Task: estimate the PET-OMAD-S+D3(BJ) (machine-learned potential) result for Sc$_2$InAlN$_4$ (P4mm, tetragonal).
Answer: enthalpy of formation -1.36 eV/atom

Task: estimate the DFT-r2SCAN result for Ca$_2$AsP$_7$ (P1, triclinic).
Answer: enthalpy of formation -0.57 eV/atom

Q: What does PET-OMAD-S (machine-learned potential) give for Sr2BaPbTe4 (P2/m)?
A: The enthalpy of formation is -1.37 eV/atom.

Q: What does SevenNet-0 (machine-learned potential) give for WTa2VC3 (R3m)?
A: The enthalpy of formation is -0.45 eV/atom.

Q: What does PET-OMAD-S (machine-learned potential) give for MgCu2S2 (R-3m)?
A: The enthalpy of formation is -0.63 eV/atom.

Q: What does DFT-HSE06 give for Ti$_2$Pt$_2$NiCuZn$_2$ (P$\bar{4}$m2, tetragonal)?
A: The enthalpy of formation is -0.62 eV/atom.

Task: estimate the r2SCAN-L result for HfVZn (P4/nmm, tetragonal) (remark: doubtful: it includes the strain energy of another functional's geometry).
Answer: enthalpy of formation -0.02 eV/atom

Q: What does r2SCAN+rVV10 give for CaGeCl4 (C2/m)?
A: The enthalpy of formation is -1.82 eV/atom.

Q: What does PET-MAD-S 1.6 (machine-learned potential) give for CsNaMg$_2$AsP (Imm2, orthorhombic)?
A: The enthalpy of formation is -0.76 eV/atom.

Task: estimate the DFT (LDA) result for In$_4$P$_3$As (P3m1, trigonal).
Answer: enthalpy of formation -0.19 eV/atom

Q: What does SOGGA give for WVN (P3m1, trigonal)?
A: The enthalpy of formation is -0.59 eV/atom.

Q: What does PET-MAD-S 1.6 (machine-learned potential) give for La$_2$Sc$_2$Ge$_2$N (I4/mmm, tetragonal)?
A: The enthalpy of formation is -1.36 eV/atom.

Task: estimate the MACE-MPA-0+D3(BJ) (machine-learned potential) result for Ca$_6$Se$_5$ (C2/m, monoclinic).
Answer: enthalpy of formation -1.87 eV/atom

Q: What does DFT-HSE06 give for HfNbV$_2$C$_4$ (Pmm2, orthorhombic)?
A: The enthalpy of formation is -0.61 eV/atom.

Q: What does DFT-PBEsol give for Ba$_2$MgInAl$_6$ (C222, orthorhombic)?
A: The enthalpy of formation is -0.25 eV/atom.

Q: What does MACE-MPA-0 (machine-learned potential) give for AlIn$_5$SbAs$_5$ (P1, triclinic)?
A: The enthalpy of formation is -0.11 eV/atom.

Task: estimate the DFT (LDA) result for TaNi$_4$Al$_5$ (P4/mmm, tetragonal) (remark: doubtful: it includes the strain energy of another functional's geometry).
Answer: enthalpy of formation -0.60 eV/atom

Q: What does DFT-r2SCAN give for ZnPbAs$_2$ (I$\bar{4}$2d, tetragonal)?
A: The enthalpy of formation is -0.13 eV/atom.

Q: What does DFT-r2SCAN give for Mn$_2$Fe$_2$HfZrSi$_4$ (C222, orthorhombic)?
A: The enthalpy of formation is -0.58 eV/atom.

Q: What does DFT-PBEsol give for La$_6$Sb$_2$Se$_3$S (C2, monoclinic)?
A: The enthalpy of formation is -1.79 eV/atom.

Q: What does DFT-PBEsol give for KLiZnSe$_2$ (I$\bar{4}$m2, tetragonal)?
A: The enthalpy of formation is -1.06 eV/atom.

Task: estimate the DFT-HSE06 result for PdAu$_2$AgIn (P3m1, trigonal).
Answer: enthalpy of formation -0.18 eV/atom

Q: What does DFT-r2SCAN give for NbV$_2$In$_3$ (C2/m, monoclinic)?
A: The enthalpy of formation is 0.11 eV/atom.

Q: What does r2SCAN+rVV10 give for Cd$_2$Hg$_3$Zn$_3$Te$_8$ (P3m1, trigonal)?
A: The enthalpy of formation is -0.36 eV/atom.